DFT results

When substitutional Pt on the Ir site (Pt(Ir)) (site 1 of 2) in Ti2MnIr2NiAl2 in P-4m2 (substitution level 1/8) is calculated with r2SCAN+SOC, the density of states within about 0.4 eV of the Fermi energy is 0.378 states/eV per atom.

We ran hybrid DFT (HSE06) on Li2Ta3N5 in C2/m and found that its density of states within about 0.4 eV of the Fermi energy is 0.136 states/eV per atom.

When substitutional Fe on the Mn site (Fe(Mn)) (next to 12 Ni) in Mn2CoNi5 in P4/mmm (substitution level 1/8) is calculated with DFT (PBEsol), the density of states within about 0.4 eV of the Fermi energy is 1.232 states/eV per atom, the spin polarization near EF is 15.29 %, the M_tot per cell is 36.95 Bohr magnetons and the highest spin magnetic moment among all atomic sites is 3.028 Bohr magnetons.

When a neutral Ti vacancy (V(Ti)) (12-fold site) in Ti4Co7Ge3Si3 in R3m (supercell of 34 atoms) is calculated with DFT (PBEsol), the density of states within about 0.4 eV of the Fermi energy is 0.587 states/eV per atom.

We ran r2SCAN+SOC on a neutral Hf vacancy (V(Hf)) (12-fold site) in Hf2Zr2O in P4/mmm (supercell of 40 atoms) and found that its density of states within about 0.4 eV of the Fermi energy is 0.755 states/eV per atom.

We ran r2SCAN+D3(BJ)-ATM on Zr5Ge3O in P63/mcm and found that its density of states within about 0.4 eV of the Fermi energy is 0.405 states/eV per atom.

When Ba2CuAuO4 in P4/mmm is calculated with BLYP, the density of states within about 0.4 eV of the Fermi energy is 0.734 states/eV per atom and the highest spin magnetic moment among all atomic sites is 0.000 Bohr magnetons.

When Hf2Zr2N3 in P-1 is calculated with BEEF-vdW, the density of states within about 0.4 eV of the Fermi energy is 0.381 states/eV per atom.

We ran hybrid DFT (HSE06) on a substitutional Ce dopant (Ce(Nb)) in bcc niobium (substitution level 1/32) and found that its density of states within about 0.4 eV of the Fermi energy is 1.144 states/eV per atom.

We ran hybrid DFT (HSE06) on LaSc2NO2 in P-3m1 and found that its density of states within about 0.4 eV of the Fermi energy is 0.180 states/eV per atom.

We ran r2SCAN+SOC on Pt2Cu4Al9 in R3 and found that its density of states within about 0.4 eV of the Fermi energy is 0.219 states/eV per atom.

When a neutral La-on-Au antisite (site 2 of 3) in LaAu6 in C2/c (28-atom cell) is calculated with DFT (LDA), the density of states within about 0.4 eV of the Fermi energy is 0.388 states/eV per atom.

We ran DFT (LDA) on tin ditelluride (SnTe2) in Pa-3 (remark: doubtful) and found that its density of states within about 0.4 eV of the Fermi energy is 0.568 states/eV per atom.

We ran hybrid DFT (HSE06) on Zr3MoW in Cmcm and found that its density of states within about 0.4 eV of the Fermi energy is 1.085 states/eV per atom.

When CoCuAl in I4mm is calculated with DFT (r2SCAN), the density of states within about 0.4 eV of the Fermi energy is 0.587 states/eV per atom.

We ran hybrid DFT (HSE06) on a neutral Zn vacancy (8-fold site) in Ca2Zn3Ga4Al in P-4m2 (30-atom cell) and found that its density of states within about 0.4 eV of the Fermi energy is 0.277 states/eV per atom.

When Cs2RuCl2Br4 in I4/mmm is calculated with DFT (r2SCAN), the density of states within about 0.4 eV of the Fermi energy is 0.347 states/eV per atom, the spin polarization near EF is -96.14 % and the highest spin magnetic moment among all atomic sites is 1.541 Bohr magnetons.

When substitutional Al on the B site (Al(B)) in perovskite-type LaRh3B (Al doping level: 25%) is calculated with rSCAN, the density of states within about 0.4 eV of the Fermi energy is 0.644 states/eV per atom.

When a neutral O vacancy (V(O)) in La3ZnO in Imma (supercell of 30 atoms) is calculated with hybrid DFT (HSE06), the density of states within about 0.4 eV of the Fermi energy is 0.591 states/eV per atom.

We ran HSE12s on Y2IrRh3Ge4 in C222 and found that its density of states within about 0.4 eV of the Fermi energy is 0.311 states/eV per atom.

We ran r2SCAN+SOC on a neutral Sn vacancy (4-fold site) in Ca2Pt4ZnSn3 in P-4m2 (30-atom cell) and found that its density of states within about 0.4 eV of the Fermi energy is 0.469 states/eV per atom.

When Ca2In5Ga in I4/mmm is calculated with DFT (r2SCAN), the density of states within about 0.4 eV of the Fermi energy is 0.459 states/eV per atom.

We ran hybrid DFT (HSE06) on Ru4Bi7Pb in Cm and found that its density of states within about 0.4 eV of the Fermi energy is 0.317 states/eV per atom.

We ran DFT (PBEsol) on a neutral Ni-on-Al antisite defect (Ni(Al)) (next to 6 Al, 6 Ni and 2 Rh) in RhNi4CuAl6 in Amm2 (supercell of 24 atoms) and found that its density of states within about 0.4 eV of the Fermi energy is 0.464 states/eV per atom.

When substitutional Pb on the Sn site (Pb(Sn)) (site 6 of 8) in Au5Cu3Sn8 in P3m1 (substitution level 1/24) is calculated with DFT (PBEsol), the density of states within about 0.4 eV of the Fermi energy is 0.344 states/eV per atom.

We ran DFT (r2SCAN) on substitutional Cr on the Fe site (Cr(Fe)) in FePd5Au2 in I4/mmm (substitution level 1/4) and found that its density of states within about 0.4 eV of the Fermi energy is 0.857 states/eV per atom, its spin polarization near EF is -13.14 % and its highest spin magnetic moment among all atomic sites is 3.802 Bohr magnetons.

When Sn substituting for In in Ni6In2N in Fm-3m (1 in 8) is calculated with DFT (PBEsol), the density of states within about 0.4 eV of the Fermi energy is 0.623 states/eV per atom.

We ran DFT (PBEsol) on substitutional Pt on the Ru site (Pt(Ru)) in TaRuCu in I4mm (substitution level 1/9) and found that its density of states within about 0.4 eV of the Fermi energy is 0.631 states/eV per atom.

We ran DFT (r2SCAN) on CuAg3V4O12 in Immm (remark: doubtful: the average over energy may be far from the value at the Fermi level itself, and can even change the other way) and found that its density of states within about 0.4 eV of the Fermi energy is 0.337 states/eV per atom.

We ran hybrid DFT (HSE06) on a neutral Al vacancy in Ca2LaAlN in P4/mmm (30-atom cell) and found that its density of states within about 0.4 eV of the Fermi energy is 0.495 states/eV per atom.

We ran optB86b-vdW on TaZn3 in P63/mmc and found that its density of states within about 0.4 eV of the Fermi energy is 0.372 states/eV per atom.

When Mg3Cu2Zn2P4 in P-3m1 is calculated with hybrid DFT (HSE06), the density of states within about 0.4 eV of the Fermi energy is 0.020 states/eV per atom.